First-principles data

[PBE+D3(BJ)] WVS2Te2 [P-6m2], Se substituting for Te, 1 in 8: ΔE_sub = -0.84 eV
[DFT-PBEsol] CdIn2Se4 [P-42m], Au substituting for Cd, 1 in 4: ΔE_sub = 1.98 eV